Calculated properties

gaseous TaCl4(NC4H8), name: tetrachloro(pyrrolidino)tantalum; ωB97X-D3(BJ); minimum Ta–Cl distance between central atom and ligand: 2.309 Å; maximum Ta–Cl distance (central atom to ligand): 2.336 Å; d(Ta–N): 1.897 Å; smallest Cl–Ta–Cl valence angle: 88 deg; largest Cl–Ta–Cl bond angle: 172 deg; minimum Cl-Ta-N angle: 94 deg
gaseous TaCl4(NHiPr); PBE0-D3(BJ); r_min(Ta–Cl), centre to ligand: 2.294 Å; longest Ta–Cl distance from central atom to ligand: 2.331 Å; d(Ta-N), centre to ligand: 1.926 Å; intrinsic atomic orbital (IAO) charge of the central Ta atom: 1.38 e; Bader partial charge on the Ta centre: 2.64 e
gaseous TaCl4(OSiMe3); PBE0-D3(BJ); r_min(Ta–Cl), centre to ligand: 2.295 Å; longest Ta–Cl distance from central atom to ligand: 2.345 Å; d(Ta-O), centre to ligand: 1.808 Å; intrinsic atomic orbital (IAO) charge of the central Ta atom: 1.46 e; Bader partial charge on the Ta centre: 2.73 e
gaseous TaCl4(NSi2H6), name: tetrachloro(disilylamido)tantalum; ωB97X-D3(BJ); minimum Ta–Cl distance between central atom and ligand: 2.296 Å; maximum Ta–Cl distance (central atom to ligand): 2.336 Å; d(Ta–N): 1.903 Å; smallest Cl–Ta–Cl valence angle: 88 deg; largest Cl–Ta–Cl bond angle: 174 deg; minimum Cl-Ta-N angle: 93 deg
gaseous TaCl4(OiPr); PBE0-D3(BJ); r_min(Ta–Cl), centre to ligand: 2.291 Å; longest Ta–Cl distance from central atom to ligand: 2.344 Å; d(Ta-O), centre to ligand: 1.809 Å; intrinsic atomic orbital (IAO) charge of the central Ta atom: 1.44 e; Bader partial charge on the Ta centre: 2.71 e
gaseous TaCl5(thf)⁺, doublet, cation of: pentachloro(tetrahydrofuran)tantalum; ωB97X-D3(BJ); minimum Ta–Cl distance between central atom and ligand: 2.235 Å; maximum Ta–Cl distance (central atom to ligand): 2.449 Å; d(Ta–O): 2.162 Å; smallest Cl–Ta–Cl valence angle: 62 deg; largest Cl–Ta–Cl bond angle: 155 deg; minimum Cl-Ta-O angle: 83 deg
gaseous TaCl4(StBu)⁺, doublet, cation of: (tert-butanethiolato)tetrachlorotantalum; ωB97X-D3(BJ); minimum Ta–Cl distance between central atom and ligand: 2.208 Å; maximum Ta–Cl distance (central atom to ligand): 2.291 Å; d(Ta–S): 2.509 Å; smallest Cl–Ta–Cl valence angle: 96 deg; largest Cl–Ta–Cl bond angle: 152 deg; minimum Cl-Ta-S angle: 77 deg
gaseous TaCl2Br3⁻, doublet, anion of: tribromodichlorotantalum; ωB97X-D3(BJ); minimum Ta–Cl distance between central atom and ligand: 2.312 Å; maximum Ta–Cl distance (central atom to ligand): 2.394 Å; minimum Ta–Br distance between central atom and ligand: 2.478 Å; maximum Ta–Br distance (central atom to ligand): 2.552 Å; smallest Br–Ta–Br valence angle: 90 deg; largest Br–Ta–Br bond angle: 115 deg
gaseous TaCl5(thf), name: pentachloro(tetrahydrofuran)tantalum; ωB97X-D3(BJ); minimum Ta–Cl distance between central atom and ligand: 2.264 Å; maximum Ta–Cl distance (central atom to ligand): 2.329 Å; d(Ta–O): 2.219 Å; smallest Cl–Ta–Cl valence angle: 89 deg; largest Cl–Ta–Cl bond angle: 169 deg; minimum Cl-Ta-O angle: 84 deg
gaseous TaCl4(OMe)⁺, doublet, cation of: tetrachloro(methoxo)tantalum; ωB97X-D3(BJ); minimum Ta–Cl distance between central atom and ligand: 2.239 Å; maximum Ta–Cl distance (central atom to ligand): 2.421 Å; d(Ta–O): 1.776 Å; smallest Cl–Ta–Cl valence angle: 63 deg; largest Cl–Ta–Cl bond angle: 143 deg; minimum Cl-Ta-O angle: 105 deg
gaseous TaCl4(OAc); PBE0-D3(BJ); r_min(Ta–Cl), centre to ligand: 2.269 Å; longest Ta–Cl distance from central atom to ligand: 2.319 Å; r_min(Ta–O), centre to ligand: 2.137 Å; longest Ta–O distance from central atom to ligand: 2.141 Å; intrinsic atomic orbital (IAO) charge of the central Ta atom: 1.47 e; Bader partial charge on the Ta centre: 2.76 e
gaseous TaCl4(OtBu); PBE0-D3(BJ); r_min(Ta–Cl), centre to ligand: 2.299 Å; longest Ta–Cl distance from central atom to ligand: 2.344 Å; d(Ta-O), centre to ligand: 1.794 Å; intrinsic atomic orbital (IAO) charge of the central Ta atom: 1.44 e; Bader partial charge on the Ta centre: 2.72 e
gaseous TaCl4(dmae)⁻, doublet, anion of: tetrachloro(2-dimethylaminoethoxo)tantalum; ωB97X-D3(BJ); minimum Ta–Cl distance between central atom and ligand: 2.371 Å; maximum Ta–Cl distance (central atom to ligand): 2.453 Å; d(Ta–O): 1.916 Å; d(Ta–N): 2.452 Å; smallest Cl–Ta–Cl valence angle: 89 deg; largest Cl–Ta–Cl bond angle: 178 deg
gaseous TaCl4(NHtBu); PBE0-D3(BJ); r_min(Ta–Cl), centre to ligand: 2.302 Å; longest Ta–Cl distance from central atom to ligand: 2.336 Å; d(Ta-N), centre to ligand: 1.917 Å; intrinsic atomic orbital (IAO) charge of the central Ta atom: 1.39 e; Bader partial charge on the Ta centre: 2.64 e
gaseous TaCl4(NC4H8)⁺, doublet, cation of: tetrachloro(pyrrolidino)tantalum; ωB97X-D3(BJ); minimum Ta–Cl distance between central atom and ligand: 2.241 Å; maximum Ta–Cl distance (central atom to ligand): 2.254 Å; d(Ta–N): 2.240 Å; smallest Cl–Ta–Cl valence angle: 95 deg; largest Cl–Ta–Cl bond angle: 121 deg; minimum Cl-Ta-N angle: 80 deg
gaseous TaCl4(SMe)⁺, doublet, cation of: tetrachloro(methanethiolato)tantalum; ωB97X-D3(BJ); minimum Ta–Cl distance between central atom and ligand: 2.229 Å; maximum Ta–Cl distance (central atom to ligand): 2.243 Å; d(Ta–S): 2.658 Å; smallest Cl–Ta–Cl valence angle: 98 deg; largest Cl–Ta–Cl bond angle: 119 deg; minimum Cl-Ta-S angle: 81 deg
gaseous TaCl5(OH2); PBE0-D3(BJ); r_min(Ta–Cl), centre to ligand: 2.250 Å; longest Ta–Cl distance from central atom to ligand: 2.340 Å; d(Ta-O), centre to ligand: 2.296 Å; intrinsic atomic orbital (IAO) charge of the central Ta atom: 1.33 e; Bader partial charge on the Ta centre: 2.69 e
gaseous TaCl5(PMe3); PBE0-D3(BJ); r_min(Ta–Cl), centre to ligand: 2.288 Å; longest Ta–Cl distance from central atom to ligand: 2.341 Å; d(Ta-P), centre to ligand: 2.692 Å; intrinsic atomic orbital (IAO) charge of the central Ta atom: 1.22 e; Bader partial charge on the Ta centre: 2.59 e